Simulation summary

HSE06 ΔSCF on r2SCAN+rVV10 geometries predicts that a surface O atom (bonded to Hf, and to Si of the adsorbate; accepting an H bond from O; 1.2 Å below the adsorbate-free surface's top heavy atom) beside intact adsorbed SiCl2 on amorphous HfO2 with 6.7 OH per nm² (coverage 0.84 per nm²) (remark: its lab check passed, but had no case like this; one small patch, and a learned potential made the glass; a bond of the surface opens) has an O 1s BE (vs. E_vac of the adsorbate-free surface, one-point calibration to experiment) of 534.85 eV and an O 1s chemical shift referenced to the substrate's own O 1s line of 0.50 eV.